[r2SCAN meta-GGA] CoNi₅Zn₆ (010) [Cmmm], film thickness 5.8 Å: surface formation energy = 1.79 J/m2
[DFT (PBEsol)] Ti₂GeO₆ (110) [C2/c], film thickness 7.7 Å: surface formation energy = 0.22 J/m2
[DFT (PBEsol)] CuAl4 [I4/mmm], (110) surface, 6.0 Å film: surface formation energy = 1.22 J/m2
[DFT (PBEsol)] Ti2Rh3Cu [P-3m1], (10-10) surface, 3.7 Å film: surface formation energy = 2.52 J/m2
[vdW-DF-cx+SOC] UFe₂Si₂ (100) [I4/mmm], film thickness 7.8 Å (remark: doubtful: it includes the strain energy of another functional's geometry): surface formation energy = 2.71 J/m2
[vdW-DF3-opt1] calcium silicon nitride (CaSiN₂) [I4̄2d], (110) face, film thickness 9.2 Å (remark: doubtful: it includes the strain energy of another functional's geometry): surface formation energy = 1.74 J/m2
[SevenNet-l3i5 (machine-learned potential)] RuAs₃ (001) [P1̄], film thickness 3.9 Å: surface formation energy = 0.63 J/m2
[HSE06 hybrid DFT] Ba₂CoN₂ (001) [I4/mmm], film thickness 6.3 Å (remark: doubtful: it includes the strain energy of another functional's geometry): surface formation energy = 0.31 J/m2
[HISS] HfTi₇N₄ (010) [Imm2], film thickness 6.9 Å (remark: doubtful: it includes the strain energy of another functional's geometry): surface formation energy = 2.47 J/m2
[PET-OMAD-S (machine-learned potential)] Sc₂AgGa (110) [P4/mmm], film thickness 4.7 Å: surface formation energy = 1.22 J/m2
[rigid-ion Morse (force field)] ZrSnO₄ (010) [C2/c], film thickness 10.6 Å: surface formation energy = 1.04 J/m2
[DFT (PBEsol)] La2Pd6Al [R-3m], (0001) surface, 17.4 Å film: surface formation energy = 1.06 J/m2
[r2SCAN+SOC] Cs₂Cd₂SnTe₄ (010) [C2/m], film thickness 4.6 Å (remark: doubtful: it includes the strain energy of another functional's geometry): surface formation energy = 0.23 J/m2
[MACE-MPA-0 (machine-learned potential)] Ta3Te4 [P63/m], (0001) surface, 8.9 Å film: surface formation energy = 0.52 J/m2
[HSE06 hybrid DFT] RbHgTlCl₆ (112̄0) [P312], film thickness 3.4 Å (remark: doubtful: it includes the strain energy of another functional's geometry): surface formation energy = 0.06 J/m2
[DFT (PBEsol)] BaCa₂Sn (110) [Cmcm], film thickness 9.5 Å: surface formation energy = 0.69 J/m2
[r2SCAN+D3(BJ)] TiTaCu [P4/nmm], (100) surface, 8.0 Å film: surface formation energy = 2.81 J/m2
[AM05] Cs₂K₂OsO₄ (010) [C2/m], film thickness 6.4 Å (remark: doubtful: it includes the strain energy of another functional's geometry): surface formation energy = 0.35 J/m2
[BLYP] Cd₄HgS₂Se₃ (112̄0) [R3m], film thickness 8.5 Å (remark: doubtful: it includes the strain energy of another functional's geometry): surface formation energy = 0.21 J/m2
[DFT-LDA] dibarium silicate (Ba₂SiO₄) [P2₁/m], (010) face, film thickness 14.2 Å (remark: doubtful: it includes the strain energy of another functional's geometry): surface formation energy = 0.65 J/m2
[DFT (PBEsol)] RbNaO (100) [P4/nmm], film thickness 4.0 Å: surface formation energy = 0.15 J/m2
[LDA (VWN)] IrNiGe2 [Pmc21], (010) surface, 11.9 Å film (remark: doubtful: it includes the strain energy of another functional's geometry): surface formation energy = 2.59 J/m2
[r2SCAN meta-GGA] CaMg₂S₃ (010) [Immm], film thickness 5.4 Å: surface formation energy = 0.41 J/m2
[HISS] NiTeO4 [Imma], (110) surface, 4.3 Å film (remark: not the ground state; doubtful: it includes the strain energy of another functional's geometry): surface formation energy = 0.79 J/m2
[DFT-LDA] Ga₂AlAs₃ (101̄0) [P31m], film thickness 6.0 Å (remark: doubtful: it includes the strain energy of another functional's geometry): surface formation energy = 0.82 J/m2
[DFT (PBEsol)] YS2 [P21/c], (001) surface, 7.7 Å film: surface formation energy = 0.76 J/m2
[HSE06 hybrid DFT] TaW₆ (100) [I4/mmm], film thickness 6.3 Å (remark: doubtful: it includes the strain energy of another functional's geometry): surface formation energy = 4.40 J/m2
[DFT-LDA] MgCd₄Se₂Te₃ (112̄0) [R3m], film thickness 8.9 Å: surface formation energy = 0.41 J/m2
[DFT (PBEsol)] Nb₃AsP₂ (100) [Fdd2], film thickness 3.6 Å: surface formation energy = 2.24 J/m2
[PET-OMat-S (machine-learned potential)] Ca₄LaSe₅ (001) [I4/mmm], film thickness 14.8 Å: surface formation energy = 0.36 J/m2
[HSE06 hybrid DFT] dimagnesium tricarbide (Mg₂C₃) [C2/m], (010) face, film thickness 11.6 Å: surface formation energy = 0.73 J/m2
[DFT (PBEsol)] Cu₂HfP₂ (112̄0) [P3̄m1], film thickness 9.4 Å: surface formation energy = 1.39 J/m2